DFT results

Crystal  Symmetry  Case  Theory  Calculated least direct gap [eV]
tetragonal KAg2PS4  I-42m  structure from r2SCAN relaxation  DD-r2SCANH with spin-orbit coupling  3.27
PbVO2(SeO3)F  Pbca  on the r2SCAN structure  LAK  3.10